| Crystal | Symmetry | System | Method | Lowest antisite-pair formation energy from a machine-learning interatomic potential [eV] | ML-potential energy of the most stable other small-cell ordering relative to this one [meV per atom] |
|---|---|---|---|---|---|
| Li2YCu2Si2 | R-3m | pair: Cu Li | a learned potential | 0.65 | 61 |